Compound, Case, Functional, Remark, Result
"slab model of the monoclinic HfO2 (001) surface (P21/c, free-standing, 6 cation layers)", "NH3 adsorbed on both faces, 1 per 26 Å² on each", r²SCAN+rVV10, not checked against measurements, "surface energy (mean of both faces, relative to the crystal and free NH3 at 0 K) 1.0 J m-2; excess energy over the bulk monoclinic (P21/c) polymorph and free NH3 molecules at 0 K 274.9 meV per cation; total-energy change on adsorption per NH3 added to the pristine slab (negative if stabilizing) -1.697 eV"
a free-standing (112) film of 12 cation layers cut from tetragonal (P42/nmc) Hf0.5Zr0.5O2, "indexed on a 3.6 × 3.6 × 5.2 Å cell, Hf and Zr in alternate planes, bare", one-shot HSE06 on r²SCAN+rVV10 orbitals and geometries, not checked against measurements; it may have no barrier to the lower form; only metastable, surface energy (mean of both faces) 1.5 J m-2; energy with respect to the bulk monoclinic (P21/c) phase 416.8 meV per cation
a free-standing (101) film of 8 cation layers cut from polar orthorhombic (Pca21) ZrO2, "polar axis c, with 1 × (Cl⁻ added on the positive face and H⁺ added on the negative face) per 37 Å² cell", PBEsol on r²SCAN+rVV10 geometries, not checked against measurements, "surface energy (mean of both faces, relative to the crystal and free HCl at 0 K) 1.1 J m-2; excess energy over the bulk monoclinic (P21/c) polymorph and free HCl molecules at 0 K 359.3 meV per cation; bulk energy of the parent phase with respect to monoclinic P21/c bulk 52.3 meV per cation; E_ads per charge pair put on the faces of the bare film by taking up HCl (negative if favourable) -3.344 eV"